formula  case  functional  remark  relative energy with respect to the ferroelectric Pca2_1 film [meV per formula unit]
HfO$_2$ with the tetragonal P42/nmc structure  epitaxial constraint: polar phase (101), biaxial strain +1%, orientation chosen by lowest energy for this phase  DFT-r2SCAN  the same calculation in r2SCAN+rVV10 missed its lab check  76.9